Simulation summary

We ran r²SCAN on KScSe4 (P4/nbm) and found that its r²SCAN energy gap without spin-orbit interaction is 0.46 eV.